DFT results

r²SCAN run on YGa6 (P4/nbm) finished: field gradient Vzz (Y) = -2.23 ×10²¹ V/m², field gradient's asymmetry (Y) = 0.00
r²SCAN run on monoclinic Am2O2I (C2/m) finished: states at the Fermi level = 0.41 per eV per atom
r²SCAN+rVV10 run on RbNaHgI4 (P21/m) finished: volume = 40.6 Å³/atom
r²SCAN run on hexagonal InNbS2 (P-6m2) finished: formation energy = -1.04 eV/atom